{"compound": "scandium trialuminide", "space_group": "Pm3̄m", "system": "point defect Scᵢ, in an open site, not as a dumbbell, lowest such form found", "method": "r2SCAN meta-GGA", "point-defect relaxation volume from a 108-site supercell calculation [Å³]": 40.1}
{"compound": "C", "space_group": "Fd-3m", "system": "B on C's site next to a vacancy of C, in its lowest form at each charge", "method": "r2SCAN meta-GGA", "relaxation volume in charge state +1 with the Fermi level at the valence band maximum [Å³]": 1.6, "trace of the relaxation volume tensor for q = +1, EF at the CBM [Å³]": 2.5, "rate of change of the formation energy with equibiaxial tensile strain in (001), charge +1, Fermi level at the top of the valence band [meV/%]": -82, "strain derivative of the defect formation energy for uniaxial stress along [110] (tensile strain positive), charge state +1, EF at the VBM, minimum over defect orientations [meV/%]": -64, "strain coefficient of the formation energy (tension positive) for uniaxial loading along [110] with free lateral relaxation, most positive over orientations, charge +1, Fermi level at EV [meV/%]": -17}
{"compound": "Ta4N3", "space_group": "I4/mmm", "system": "Ta migration by the vacancy mechanism, an ordered alloy, self-diffusion", "method": "r2SCAN meta-GGA", "relaxation volume in the lowest-energy state [Å³]": -3.4, "saddle-point relaxation volume [Å³]": -3.4}
{"compound": "β-trisilicon tetranitride", "system": "point defect Bi_Si, in its lowest form at each charge", "method": "HSE06 hybrid DFT", "remark": "not checked against measurements", "relaxation volume in charge state +1 with the Fermi level at the valence band maximum [Å³]": 13.3, "trace of the relaxation volume tensor for q = +1, EF at the CBM [Å³]": 15.5, "rate of change of the formation energy with equibiaxial tensile strain in (001), charge +1, Fermi level at the top of the valence band [meV/%]": -326, "strain derivative of the defect formation energy for uniaxial stress along [100] (tensile strain positive), charge state +1, EF at the VBM, minimum over defect orientations [meV/%]": -110, "strain coefficient of the formation energy (tension positive) for uniaxial loading along [100] with free lateral relaxation, most positive over orientations, charge +1, Fermi level at EV [meV/%]": -82}
{"compound": "Nb", "space_group": "Im-3m", "system": "Ag on Nb's site", "method": "DFT (PBEsol)", "remark": "this method missed its lab check", "defect relaxation volume [Å³]": -1.1}
{"compound": "aluminium", "space_group": "Fm3̄m", "system": "point defect Au_Al", "method": "r2SCAN meta-GGA", "remark": "the same calculation in PBEsol missed its lab check", "defect relaxation volume [Å³]": 0.4, "strain derivative of the formation energy under tensile biaxial strain in the (111) plane [meV/%]": -3, "strain derivative of the defect formation energy under uniaxial tension along [100] [meV/%]": -1}
{"compound": "hafnium monosilicide", "space_group": "Pnma", "system": "point defect Cᵢ", "method": "r2SCAN meta-GGA", "point-defect relaxation volume from a 192-site supercell calculation [Å³]": 7.0, "nearest defect atom–Hf distance [angstrom]": 2.10, "net atomic charge of the C defect atom from Bader analysis [e]": -2.15}
{"compound": "corundum (aluminium oxide)", "system": "point defect Nᵢ, in its lowest form at each charge", "method": "DD-r²SCAN", "remark": "not checked against measurements", "relaxation volume ΔV_rel of the 0 charge state [Å³]": 9.3}